| crystal | symmetry | case | method | longest Si–neighbour distance in the first coordination sphere [angstrom] | relative change in the (001) interplanar spacing [%] |
|---|---|---|---|---|---|
| HfTi3Si4 | Pmn21 | -0.5% biaxial strain in the (001) plane | LDA | 2.869 | 0.261 |